Computed values

formula & space group & theory & computed band gap [eV] \\
\hline
CsTiBr₄ & C2/c & HSE06 & 2.94 \\
NaPtRhO4 & Imma & HSE06 & 2.84 \\